DFT results

[r2SCAN+rVV10] AlN(10-10), with one NH2 on each top Al and one H on each top N, band of the N-H stretch of weakly hydrogen-bonded NH bonded to three Al (one mode per cell) at the reacting site before the step N-H* + MoO2Cl2 → N-MoO2Cl* + HCl, 0.9 nm² cell (remark: not checked against measurements): infrared intensity (per cell, field normal to the surface) = 16 km/mol
[transition-state theory on r2SCAN+rVV10] a single Mg adatom on Au(111) (remark: this method missed its lab check on barriers; the prefactor is assumed, and may be tenfold off): rate per path of exchange with a surface atom (25 °C) = 59 s⁻¹, rate per path of exchange with a surface atom (100 °C) = 8400 s⁻¹, rate per path of exchange with a surface atom (250 °C) = 2.4e+06 s⁻¹, rate per path of exchange with a surface atom (400 °C) = 5.4e+07 s⁻¹
[HSE06 on r2SCAN geometries] amorphous 2:3:1 indium-gallium-zinc oxide, O atom (neighbours Ga at 1.87 Å (which has 4 O), Ga at 1.88 Å (4 O), In at 2.09 Å (4 O); 3.1 Å from the defect) at an O vacancy holding one H (charge +1; as H on metal; the missing O was bonded to 2 In and 2 Ga; nearest metals Ga at 1.9 Å, Ga at 2.4 Å, In at 2.4 Å, In at 2.8 Å and In at 3.4 Å) (remark: such values missed their lab check; a learned potential made the glass): quadrupole coupling C_Q of ¹⁷O = 6.08 MHz, field-gradient asymmetry η = 0.23
[DFT (PBEsol)] β-Si3N4(0001) with 6.0 OH and 6.0 NH per nm², band of the antisymmetric C-H stretch of CH3 bonded to N (the lower in wavenumber of 2 such; 9 modes per cell) at the reacting site after the step O-H* + Hf(NMe2)4 → O-Hf(NMe2)3* + HNMe2, 1.5 nm² cell (remark: not checked against measurements; the product may have lower forms): infrared intensity (per cell, field normal to the surface) = 88 km/mol
[DFT (PBEsol)] (101) surface of α-cristobalite SiO₂ with 4.9 Q³ silanols/nm², band of the Si-O stretch of OH bonded to Si (mixed with the bend of OH bonded to Si; motion of the slab's own bonds; 10 modes per cell) at the reacting site before the step O-H* + RuCpEt(CO)2 → O-Ru(C5H5)(CO)2* + C2H6, 1.6 nm² cell (remark: not checked against measurements): infrared intensity (per cell, field normal to the surface) = 670 km/mol
[r2SCAN+rVV10//rev-vdW-DF2] the reaction HfCp2NCl* → HfCp2Cl* + N* on Hf/N-terminated HfN(100) (remark: this method puts whole depositions too far uphill): reaction energy (each species adsorbed separately) = 1.55 eV
[transition-state theory with Eckart tunneling on PBE0-D3(BJ)//ωB97X-D3(BJ)] gas-phase oxidative addition of GeH₄ to Pt(CH₃)₂(CO)₂ to form PtH(GeH₃)(CH₃)₂(CO)₂ (remark: the same calculation in ωB97M-V missed its lab check on rates; may be far slower at low pressure): log10 of the rate constant in cm³ molecule⁻¹ s⁻¹ (100 °C, high-pressure limit) = -25.2, log10 of the rate constant in cm³ molecule⁻¹ s⁻¹ (200 °C, high-pressure limit) = -22.8, log10 of the rate constant in cm³ molecule⁻¹ s⁻¹ (300 °C, high-pressure limit) = -21.2, log10 of the rate constant in cm³ molecule⁻¹ s⁻¹ (400 °C, high-pressure limit) = -20.0
[HSE06 ΔSCF on r2SCAN geometries] hexagonal BN, C_{N}-B_{N}, at the measured lattice, charge +3, atom: B with 1 C at 1.54 Å, 2 N at 1.54 to 1.57 Å and 1 B at 1.93 Å, part of the defect (remark: such values missed their lab check, which had only other elements): core-level B 1s binding-energy shift (relative to the perfect crystal) = 4.30 eV
[r2SCAN meta-GGA] La-doped polar orthorhombic HfO₂ (Pca2₁) with La on 6.25% of cation sites and charge-compensating vacancies on 1.56% of O sites, clamped to the polar phase's (111) plane at 0% biaxial strain, in its own lowest orientation, one quasi-random Hf30La2O63 cell (remark: not checked against measurements): energy relative to the polar Pca21 film = 0.0 meV per formula unit
[PBEsol on r2SCAN geometries] Ni3Si (space group Pm-3m), dissolved Pt, rich limits set by the pure elements or spontaneous vacancies, ignoring other compounds (remark: not checked against measurements): equilibrium activation energy of diffusion as an interstitial, from its most stable site (Ni-rich) = 4.98 eV, equilibrium activation energy of diffusion as an interstitial, from its most stable site (Si-rich) = 5.68 eV
[optB88-vdW//rev-vdW-DF2] the reaction SiClF3* → SiF3* + Cl* on Si/Ti-terminated Ti5Si3(0001) (remark: the same calculation in rev-vdW-DF2 missed its lab check; the program warned about an electronic state): activation barrier from the adsorbed reactant = 0.42 eV, energy of the transition state relative to the gas-phase reactant = -1.44 eV
[LAK on r2SCAN geometries] amorphous 5:1:6 indium-gallium-zinc oxide, In atom (bonded to 5 O; 3.46 Å from the defect) at an O vacancy (charge +2; the missing O was bonded to 2 In and 1 Ga; nearest metals Ga at 1.8 Å, In at 2.4 Å, In at 2.6 Å, Zn at 3.2 Å and In at 3.5 Å) (remark: such values missed their lab check, which had only other elements; a learned potential made the glass): quadrupole coupling C_Q of ¹¹⁵In = 231 MHz
[r2SCAN+rVV10] bare NiAl(110) following oxygen adsorption, 26.0 × 10¹⁴ cm⁻² O added, 0.92 nm² cell (remark: a rebuilt layer, which a real surface needn't reach; from a provisional projection): mean ICOHP of the intact back bonds to Al after the modification (surface Ni bonded to 1 O of the added atoms) = -1.20 eV
[rev-vdW-DF2] subsurface N_i beneath Al/Ru-terminated RuAl(110), the most weakly bound atom of an adsorbed layer of 5.3 N atoms/nm² (4 per cell), with the others left on the surface, most stable site up to 2.15 Å deep (remark: this method missed its lab check on pure metals): energy relative to N on the surface = 0.79 eV
[HSE06 ΔSCF on r2SCAN geometries] monoclinic Ga₂O₃, Zr_{Ga}-N_{O}, charge 0, on the O site with 4 Ga at 1.87 to 2.07 Å and the Ga site with 6 O at 1.94 to 2.07 Å, atom: Ga with 5 O at 1.93 to 2.25 Å and 1 N at 1.95 Å, 2.0 Å from the defect (remark: such values missed their lab check, which had only other elements): core-level Ga 2p binding-energy shift (relative to the same site in the perfect crystal) = -0.33 eV, core-level Ga 2p binding-energy shift (relative to the mean over Ga's sites in the perfect crystal) = -0.37 eV
[optB88-vdW//rev-vdW-DF2] reaction Cu(hfac)(vtms)* → Cu(vtms)* + hfac* on Al-terminated θ-CuAl2(001) precovered with 1.6 hfac per nm², 1.83 nm² cell, hfac: hexafluoroacetylacetonate, vtms: vinyltrimethylsilane, SiC5H12 (remark: the same calculation in rev-vdW-DF2 missed its lab check on clean surfaces' barriers; the layer rearranges into a higher form than its reference, and a lower one may exist): energy of the transition state relative to the gas-phase reactant = -1.99 eV